Computed values

Compound & Space group & System & Method & Remark & Result \\
\hline
lanthanum-doped wurtzite Al0.67Sc0.33N (16.7% of cation sites) & - & (0001) layer under equibiaxial strain of -1%, one Al24Sc16La8N48 special quasi-random cell, domain-wall-free polarity inversion through the h-BN-like layered structure & r2SCAN+rVV10 & this method missed its lab check; real films switch at far lower fields & intrinsic coercive field from the path's steepest slope (forward) 29.2 MV/cm; intrinsic coercive field from the path's steepest slope (backward) 27.4 MV/cm \\
amorphous InGaO_x (In/Ga = 1/1) & - & O atom (bonded to 2 In and 1 Ga; 2.76 Å from the defect) at interstitial H (charge +1; as a hydroxyl; nearest metals In at 2.7 Å, In at 2.7 Å, In at 2.7 Å, Ga at 3.0 Å and In at 3.3 Å) & LAK on r2SCAN geometries & such values missed their lab check; a learned potential made the glass & quadrupole coupling C_Q of ¹⁷O -2.93 MHz \\
amorphous In-Ga-Zn oxide (In:Ga:Zn = 4:2:3) & - & Zn atom (bonded to 4 O; 3.99 Å from the defect) at interstitial H (charge -1; as a hydroxyl; nearest metals In at 2.6 Å, In at 2.8 Å, Zn at 2.8 Å, In at 2.9 Å and Zn at 3.0 Å) & LAK on r2SCAN geometries & such values missed their lab check; a learned potential made the glass; it may ionize in a larger cell; metals trap two of the electrons, and in HSE06 such forms are almost never as stable as charge +1 & quadrupole coupling C_Q of ⁶⁷Zn -21.4 MHz \\
SiGe (F-43m) with C on 3.7% of the Ge sites (8.7×10²⁰ cm⁻³) & - & ordered alloy, periodic array of neutral dopants, at the undoped r2SCAN lattice, no spin-orbit coupling & TASK on r2SCAN geometries & not checked against measurements & shift of the valence band edge on doping (aligned at the host's cores) -0.014 eV; spectral weight kept by the valence band edge 96 %; share of the valence band edge on C 1.1 %; shift of the conduction band edge on doping (aligned at the host's cores) -0.087 eV; spectral weight kept by the conduction band edge 76 %; share of the conduction band edge on C 5.9 % \\
a free-standing (110) film of 8 cation layers cut from tetragonal (P42/nmc) Hf0.5Zr0.5O2 & - & indexed on a 3.6 × 3.6 × 5.2 Å cell, Hf and Zr in alternate planes, bare & one-shot HSE06 on r2SCAN+rVV10 orbitals and geometries & not checked against measurements; it may have no barrier to the lower form; only metastable; the k-mesh can miss a band edge & ionisation energy (mean of both faces) 8.18 eV; electron affinity (mean of both faces) 2.98 eV; calculated band gap (counting any surface states) 5.2 eV \\
Ru(0001)-(2×2) with 0.25 ML of O in hcp sites & - & C atom (in C6H14NSi; bonded to H, N and 2 C; one of 2 alike) of reacted SiH3(NiPr2) (split into C6H14NSi (on O and Ru) and 3 × H (on Ru)), surface coverage 0.99 nm⁻² & RPBE ΔSCF on r2SCAN+rVV10 geometries & its lab check passed, but had no case like this; other products may be lower; the hole is probably overscreened in this small cell & core-level C 1s binding energy (from the Fermi level, calibrated to one measured line) 285.67 eV \\
amorphous SiO2 with 4.1 OH/nm² & - & MoF6 adsorbed on a full inhibitor layer of bis(dimethylamino)dimethylsilane (bound by SiMe2(NMe2)2 + H* → SiC4H12N* + C2H7N; 2.1 per nm²), less one molecule per cell,, 1.45 nm² supercell & HSE06-D3(BJ)//r2SCAN+rVV10 & not checked against measurements; its electronic state is in doubt; one patch of a glass that a learned potential made; the reference layer relaxed to a lower form; the slab has a lower form & molecular adsorption energy (negative if bound) -0.40 eV \\
amorphous Al2O3 with 7.2 OH/nm² & - & bis(ethylcyclopentadienyl)ruthenium adsorbed on a full inhibitor layer of bis(dimethylamino)dimethylsilane (bound by SiMe2(NMe2)2 + H* → SiC4H12N* + C2H7N; 1.8 per nm²), 1.11 nm² supercell & transition-state theory on ωB97M-V//r2SCAN+rVV10 & not checked against measurements; one patch of a glass that a learned potential made; the slab has a lower form; with estimated vibrations & Arrhenius activation energy of molecular desorption (250 °C) 0.70 eV; log10 of the rate constant of molecular desorption in s⁻¹ (150 °C) 9.9; log10 of the rate constant of molecular desorption in s⁻¹ (250 °C) 11.5; log10 of the rate constant of molecular desorption in s⁻¹ (350 °C) 12.6 \\
ligand-exchange equilibrium [B(OH)3] + C6H6O2 ⇌ [B(C6H5O2)(OH)2] + H2O in water & - & ligand, in any protonation state: catecholate & ωB97M-V/SMD//B3LYP-D4 with 12 explicit outer waters & not checked against measurements, and ωB97M-V/SMD's mean absolute error on binding constants is 1.8 log units & log10 of the equilibrium constant at 25 °C -1.9; standard Gibbs energy of reaction at 25 °C 10.8 kJ/mol \\
transition state for O diffusion into Si-terminated NiSi2(111) & - & most weakly bound O adatom at a coverage of 5.9 atoms/nm² (3 per cell), the rest remaining adsorbed, between its most stable surface site and its most stable subsurface site within 2.58 Å of the surface & rev-vdW-DF2 & the layer reconstructs the surface, and other reconstructions may be lower; the saddle leads to a state with a displaced host atom & largest displacement of a host atom (in the cell, from all its O atoms together) 1.60 Å; strain energy of the host lattice (in the cell, from all its O atoms together) 2.52 eV \\
pseudomorphic Ni on TiN(111), with a full layer of O in the places of the next N & - & - & rev-vdW-DF2 & the same calculation in r2SCAN+rVV10 missed its lab check on wetting; an idealized termination & energy per atom to add monolayer 1 from the unstrained bulk metal (negative if it wets) 1.75 eV; energy per atom to add monolayer 2 from the unstrained bulk metal 0.26 eV; energy per atom to add monolayer 3 from the unstrained bulk metal 0.52 eV; change in surface energy from the first monolayer, against the bulk metal 3.63 J/m² \\
NbSi2 & P6_222, hexagonal & C incorporated on the Si sublattice & RPBE + defect scattering theory & not checked against measurements & residual resistivity in the dilute limit (averaged over directions) 14.9 μΩ cm per at.% \\
Dy2O3 & Ia-3, cubic & interstitial Cl atom & G₀W₀@r2SCAN + r2SCAN relaxation energies & a lower state may be missing; the guest may have taken a host atom's site; a charge may not be stable; the host's gap may be too narrow; the carriers probably lie mostly on the host's atoms; not converged with the cell's size; not checked against measurements; 4f levels left out & transition level above valence band (+1/0) 1.68 eV; transition level above valence band (0/-1) 1.43 eV \\
a-InGaZnO (In:Ga:Zn = 5:1:3) & - & O atom (of a hydroxyl; neighbours Zn at 2.06 Å (which has 5 O), In at 2.17 Å (6 O), In at 2.39 Å (5 O); H at 1.015 Å; 1.01 Å from the defect) at interstitial H (charge -1; as a hydroxyl; nearest metals Zn at 2.4 Å, In at 2.6 Å, In at 2.7 Å, In at 2.7 Å and In at 2.8 Å) & HSE06 ΔSCF on r2SCAN geometries & a learned potential made the glass; it may ionize in a larger cell; metals trap two of the electrons, and in HSE06 such forms are almost never as stable as charge +1; without the cell's charged background, about 0.2 eV higher per unit of positive charge & core-level O 1s binding-energy shift (relative to its element's mean in the defect-free film) 0.21 eV \\
Al2Ti & Cmmm, orthorhombic & Ti-rich by 0.2 at.%, lattice parameter a smaller than b & RPBE + transition-state theory with r2SCAN vibrations & the same calculation in r2SCAN missed its lab check on diffusion in compounds; a lower path may exist & Arrhenius activation energy at 300 °C of the net-transport (not tracer) diffusivity of whole formula units (along b) 2.77 eV; log10 of the net-transport (not tracer) diffusivity of whole formula units in cm²/s at 100 °C (along b) -40.7; log10 of the net-transport (not tracer) diffusivity of whole formula units in cm²/s at 300 °C (along b) -27.6; log10 of the net-transport (not tracer) diffusivity of whole formula units in cm²/s at 400 °C (along b) -24.0 \\
the gas-phase dissociation HCOOH → HCO + OH & - & parent molecule: formic acid & B2GP-PLYP-D3(BJ)//ωB97X-D3(BJ) & not checked against measurements & bond dissociation energy at 0 K 4.56 eV \\
the gas-phase protolysis SiH3N(CH3)2 + CH3OH → SiH3OCH3 + HN(CH3)2 & - & - & PW6B95-D3(BJ)//ωB97X-D3(BJ) & the same calculation in ωB97M-V missed its lab check on activation energies & activation enthalpy at 298 K (from separated reactants, singlet path) 54.9 kJ/mol \\
gas-phase electron-impact dissociative ionization CH2FCH2F + e⁻ → H⁺ + CH2FCHF + 2e⁻ & - & parent molecule: 1,2-difluoroethane & B2GP-PLYP-D3(BJ)//ωB97X-D3(BJ) & this method's mean absolute error is over its lab check's limit & thermochemical threshold energy at 0 K 17.69 eV \\
gaseous dicarbonyl(cyclopentadienyl)cobalt (CoCp(CO)2) & - & Co atom (bonded to 7 C), molecule in isolation & r2SCAN+rVV10 & - & shortest bond length Co-C 1.71 Å; longest bond length Co-C 2.09 Å \\
reaction AlH(N(CH3)2)2* → Al(N(CH3)2)2* + H* on Al/Co-terminated CoAl(110) & - & - & harmonic transition-state theory on RPBE//rev-vdW-DF2 & - & log10 of the forward rate constant in s⁻¹ (200 °C) 13.0; log10 of the forward rate constant in s⁻¹ (300 °C) 13.1; log10 of the forward rate constant in s⁻¹ (400 °C) 13.1; log10 of the backward rate constant in s⁻¹ (300 °C, per site at unit coverages) 12.2; log10 of the reaction probability per collision from the gas (300 °C) 0.0 \\
interstitial H at the coincidence interface of NiAl(110) with two sheets of graphene & - & 1 solute per 1.04 nm², 9:20 surface-cell coincidence, twist 30°, graphene strain 0.8% and -1.2% & rev-vdW-DF2 & the same calculation in r2SCAN missed its lab check; an idealized interface, with no sites tried inside the graphene & Rice-Wang change in the work of separation per solute atom (negative if embrittling) (solute on the graphene fracture surface) 1.86 eV \\
single In adatom on free-standing monolayer h-BN with one B monovacancy under 2% biaxial tensile strain & - & - & rev-vdW-DF2 on r2SCAN+rVV10 geometries & the same calculation in r2SCAN+rVV10 missed its lab check & binding energy (at its deepest site, against the free atom, positive if bound) 5.83 eV; energy relative to the free atom (at the transition state for passing through) -4.99 eV \\
TiSi2 & Fddd & free-standing 0.62 nm thick (010) film, with a the shortest axis and c the longest, 9 atomic layers, both faces Si-terminated and cut 0.72 Å above the next Ti layer, with 4.9 Cl atoms/nm² adsorbed in an ordered layer on the top face & RPBE on rescaled r2SCAN geometries & this method missed its lab check on elements' work functions & work function (mean of the top and bottom faces) 4.74 eV \\
gas-phase dissociation Ru(dmae)2⁺ → Ru(dmae)⁺ + dmae & - & dmae: 2-dimethylaminoethoxo & ωB97M-V//ωB97X-D3(BJ) & not checked against measurements; a ground state's spin is unsure & dissociation energy at 0 K 4.93 eV \\